{"compound": "Sn2HfGeO8", "space_group": "#6", "system": "V_Sn^0 (site 2 of 2), 24-site supercell, all Δμ = 0 relative to the elemental phases", "method": "PBE", "remark": "doubtful", "defect formation energy [eV]": 11.74}
{"compound": "InSc2N3", "space_group": "#164", "system": "Sc_In^0, 36-site supercell, all Δμ = 0 relative to the elemental phases", "method": "r2SCAN", "remark": "doubtful: it includes the strain energy of another functional's geometry", "defect formation energy [eV]": -4.36}
{"compound": "Ag2CaP2", "space_group": "#139", "system": "Ca_Ag^0, 25-site supercell, all Δμ = 0 relative to the elemental phases", "method": "PBE", "defect formation energy [eV]": -0.80}
{"compound": "rock-salt aluminum arsenide", "system": "As_Al^0, in the aluminum-rich limit, using a cell of 54 atoms", "method": "r2SCAN", "defect formation energy [eV]": 1.62}
{"compound": "HfO2", "space_group": "Pca21", "system": "neutral O vacancy (4-fold site), 24-atom cell, Hf-rich", "method": "optB88-vdW", "remark": "doubtful: it includes the strain energy of another functional's geometry", "defect formation energy [eV]": 0.83}
{"compound": "Ga2InYO6", "space_group": "#146", "system": "Y_In^0, 40-site supercell, all Δμ = 0 relative to the elemental phases", "method": "PET-OMat-S+D3(BJ) (machine-learned potential)", "defect formation energy [eV]": -4.59}
{"compound": "Al5TaTi2", "space_group": "#123", "system": "V_Ta^0, 32-site supercell, all Δμ = 0 relative to the elemental phases", "method": "PET-MAD-S 1.6 (machine-learned potential)", "defect formation energy [eV]": 1.25}
{"compound": "Ti2Zr3HfN6", "space_group": "#8", "system": "N_i^0, 36-site supercell, all Δμ = 0 relative to the elemental phases", "method": "SevenNet-0 (machine-learned potential)", "defect formation energy [eV]": 1.69}
{"compound": "Ga4As3Sb", "space_group": "Amm2", "system": "neutral As vacancy (site 1 of 2), 32-atom cell, from the pure elements", "method": "PBEsol", "remark": "doubtful", "defect formation energy [eV]": 2.46}
{"compound": "Ge2Si", "space_group": "#156", "system": "V_Ge^0 (next to 1 Ge and 3 Si), in the germanium-rich limit, using a cell of 24 atoms", "method": "r2SCAN", "remark": "doubtful", "defect formation energy [eV]": 2.71}
{"compound": "AlCoBi2O6", "space_group": "#25", "system": "V_O^0 (next to 1 Al), 30-site supercell, all Δμ = 0 relative to the elemental phases", "method": "r²SCAN+rVV10", "remark": "not the ground state; doubtful: it includes the strain energy of another functional's geometry", "defect formation energy [eV]": 3.75}
{"compound": "Al3Ga3AsSb5", "space_group": "#1", "system": "As_Sb^0 (site 3 of 5), 24-site supercell, all Δμ = 0 relative to the elemental phases", "method": "LDA", "defect formation energy [eV]": -0.48}
{"compound": "Al3GaSc4N8", "space_group": "#6", "system": "V_Al^0 (site 1 of 3), 32-site supercell, all Δμ = 0 relative to the elemental phases", "method": "PET-OMat-S (machine-learned potential)", "defect formation energy [eV]": 6.63}
{"compound": "ordered In0.25Ga0.75S", "space_group": "#156", "system": "O_i^0, 32-site supercell, all Δμ = 0 relative to the elemental phases", "method": "PBE+D3(BJ)", "defect formation energy [eV]": -2.23}
{"compound": "Fe", "space_group": "I4/mmm", "system": "neutral H interstitial, 32-atom cell, from the pure elements", "method": "PBE", "defect formation energy [eV]": 0.19}
{"compound": "HfSSe", "system": "V_Se^0 in a sheet, 36-site supercell, all Δμ = 0 relative to the elemental phases", "method": "PBEsol", "defect formation energy [eV]": 2.91}